SCAN run on IrNiSi2 (Pmn21) finished: average DOS within approximately ±0.2 eV of the Fermi level = 0.159 states/eV per atom
LDA run on BaCaMg2In2 (P-3m1) finished: average DOS within approximately ±0.2 eV of the Fermi level = 0.638 states/eV per atom
HSE06 run on La2AgCd3 (P-6m2) finished: average DOS within approximately ±0.2 eV of the Fermi level = 0.598 states/eV per atom
rMS-RPBEl run on TiWSi2 (Imm2) finished: average DOS within approximately ±0.2 eV of the Fermi level = 0.344 states/eV per atom, average v_F = 5.453 10⁵ m/s
r2SCAN+rVV10 run on GaAlNi (Amm2), constrained to the NiZnGa lattice finished: average DOS within approximately ±0.2 eV of the Fermi level = 0.349 states/eV per atom
PBEsol run on AgInSn2 (P4/mmm), +6.75% shear strain between [100] and [001] finished: average DOS within approximately ±0.2 eV of the Fermi level = 0.373 states/eV per atom, average v_F = 9.499 10⁵ m/s, shear stress = 0.814 GPa
r²SCAN run on Ag2LaBaSb2 (P-3m1), constrained to the BaLaPd2Sb2 lattice finished: average DOS within approximately ±0.2 eV of the Fermi level = 0.484 states/eV per atom, orientationally averaged unscreened plasma frequency = 2.218 eV, free-carrier plasma energy in the ab plane = 2.695 eV, ⟨ρλ⟩ (orientational average) = 35.01 10⁻¹⁶ Ω m², (ρλ)_ab = 23.84 10⁻¹⁶ Ω m²
PBEsol+SOC run on Sc2HfZn6 (P6/mmm) finished: average DOS within approximately ±0.2 eV of the Fermi level = 0.743 states/eV per atom